Calculated properties

According to r²SCAN on HSE06 geometries, Hf-site Zr complexed with interstitial O (Zr$_\text{Hf}$–O$_\text{i}$) in monoclinic HfO$_{2}$ (charge -1, spin 1/2, about C1 symmetry, nucleus: O with 2 Hf at 2.04 to 2.14 Å and 1 Zr at 2.06 Å, 2.52 Å from the atom with the most spin) (remark: this charge is never the stable one; in a test radical the isotropic part was over 25% off the all-electron value) has an isotropic ¹⁷O HFCC of -9.64 MHz and a ¹⁷O anisotropic HFCC A$_{aniso}$ (A∥ = A$_{iso}$ + 2A_aniso) of -6.53 MHz. According to DD-PBE0 on HSE06 geometries, Zr-site W (W$_\text{Zr}$) in baddeleyite (ZrO$_{2}$) (charge -1, spin 3/2, about C1 symmetry, nucleus: O with 3 Zr at 2.09 to 2.16 Å, 2.76 Å from the atom with the most spin) has an isotropic ¹⁷O HFCC of -13.5 MHz, a ¹⁷O anisotropic HFCC A$_{aniso}$ (A∥ = A$_{iso}$ + 2A_aniso) of -1.60 MHz, a ¹⁷O quadrupole coupling constant of 1.53 MHz and a spin density integrated over the atom's Voronoi cell of 0.056 electrons.